DFT results

With PBEsol on r²SCAN geometries, we obtain for an interstitial Rb atom in OSG (SiCOH) with two methyl groups per three Si atoms (charge: +1, configurational average over supercells) (remark: not checked against measurements; the glass is a bond-switching model) a barrier to migrate 10 Å from its lowest site of 0.80 eV.

Calculations on an isolated Mg atom dissolved in a-SiO2 (OH:Si = 1:6) (charge: +2, configurational average over supercells) with r²SCAN+rVV10 on r²SCAN geometries (remark: not checked against measurements; the glass is a bond-switching model; a lower path may be missing) yield a barrier to migrate 10 Å from its lowest site of 1.85 eV.

With HSE06 on r²SCAN geometries, we obtain for amorphous Si2N2O with one added Ga atom (charge: +1, configurational average over supercells) (remark: not checked against measurements; a learned potential made the glass; the guest binds to a flaw of the glass in some cells) a barrier to migrate 10 Å from its lowest site of 3.01 eV.

Calculations on an extra Co atom in amorphous SiO2 (charge +1, mean over cells) with DD-PBE0 on r²SCAN geometries (remark: the same calculation in r2SCAN missed its lab check; a learned potential made the glass) yield a barrier to migrate 10 Å from its lowest site of 0.60 eV.

With PBEsol on r²SCAN geometries, we obtain for amorphous TiSi2O6 with one added Cu atom (charge: +1, configurational average over supercells) (remark: not checked against measurements; a learned potential made the glass) a barrier to migrate 10 Å from its lowest site of 0.94 eV.

With r²SCAN, we obtain for amorphous ZrO2 with one added Li atom (charge: +1, configurational average over supercells) (remark: not checked against measurements; a learned potential made the glass) a barrier to migrate 10 Å from its lowest site of 2.28 eV.

With r²SCAN+rVV10 on r²SCAN geometries, we obtain for an extra Ir atom in amorphous HfSiO4 (charge +1, mean over cells) (remark: not checked against measurements; a learned potential made the glass) a barrier to migrate 10 Å from its lowest site of 2.49 eV.

With r²SCAN+rVV10 on r²SCAN geometries, we obtain for amorphous Na2Si2O5 with one added Al atom (charge: 0, configurational average over supercells) (remark: not checked against measurements; a learned potential made the glass; charge or spin leaves the guest in some cells; a saddle is unconfirmed; a lower path may be missing) a barrier to migrate 10 Å from its lowest site of 3.99 eV.

Calculations on an additional Mo atom in porous low-k organosilicate (SiCOH) containing two CH3 groups for every three Si (charge: +1, configurational average over supercells) with r²SCAN+rVV10 on r²SCAN geometries (remark: not checked against measurements; the glass is a bond-switching model; an electronic state is unsure; a saddle is unconfirmed; a lower path may be missing) yield a barrier to migrate 10 Å from its lowest site of 2.46 eV.

With r²SCAN+rVV10 on r²SCAN geometries, we obtain for amorphous SnO2 with one added Cu atom (charge: +1, configurational average over supercells) (remark: not checked against measurements; a learned potential made the glass; charge or spin leaves the guest in some cells; an electronic state is unsure; may be too low, as a lower state was found) a barrier to migrate 10 Å from its lowest site of 2.46 eV.

With r²SCAN, we obtain for an extra lead atom in fluorosilicate glass (SiOF) with F content of 7% (charge: +1, configurational average over supercells) (remark: not checked against measurements; the glass is a bond-switching model) a barrier to migrate 10 Å from its lowest site of 1.21 eV.

With r²SCAN, we obtain for an extra Li atom in amorphous ZrSiO4 (charge +1, mean over cells) (remark: not checked against measurements; a learned potential made the glass) a barrier to migrate 10 Å from its lowest site of 1.05 eV.

With DD-PBE0 on r²SCAN geometries, we obtain for one additional Al atom in an H-free amorphous SiOC network with 9% C (charge: 0, configurational average over supercells) (remark: not checked against measurements; the glass is a bond-switching model; charge or spin leaves the guest in some cells) a barrier to migrate 10 Å from its lowest site of 3.33 eV.

Calculations on amorphous CaMgSi2O6 with one added Cu atom (charge: +1, configurational average over supercells) with DD-PBE0 on r²SCAN geometries (remark: not checked against measurements; a learned potential made the glass) yield a barrier to migrate 10 Å from its lowest site of 1.41 eV.

Calculations on interstitial In in a bond-switching model of normal-density amorphous SiO2 (charge: +1, configurational average over supercells) with PBEsol on r²SCAN geometries (remark: not checked against measurements; the glass is a bond-switching model) yield a barrier to migrate 10 Å from its lowest site of 0.87 eV.

With r²SCAN+rVV10 on r²SCAN geometries, we obtain for an extra Ca atom in amorphous SiO2 of ordinary density, built by bond switching (charge +2, mean over cells) (remark: not checked against measurements; the glass is a bond-switching model) a barrier to migrate 10 Å from its lowest site of 1.07 eV.